GGA-PBEsol predicts that NiPdSi$_{2}$(100) (space group No. 31) (6.8-Å-thick slab) has a surface formation energy of 1.80 J/m^2. GGA-PBE predicts that VTiO$_{4}$(100) (space group No. 113) (6.9-Å-thick slab) has a surface formation energy of 0.57 J/m^2. GGA-PBE gives the (001) surface of ZrSi2 (space group Cmcm) (7.3 Å film) (remark: doubtful: it includes the strain energy of another functional's geometry) a surface formation energy of 1.56 J/m^2. GGA-PBEsol gives ordered Hf$_{0.2}$Ti$_{0.8}$N(001) (space group No. 71) (22.7-Å-thick slab) a surface formation energy of 2.95 J/m^2.